Calculated properties

## triclinic Na4SnO4 in P-1, triclinic, (011) facet
r2SCAN results
E_vac − E_VBM: 4.78 eV

## orthorhombic Al5As3Se3 in Pmm2, orthorhombic
HSE06 results
calculated energy gap: 2.07 eV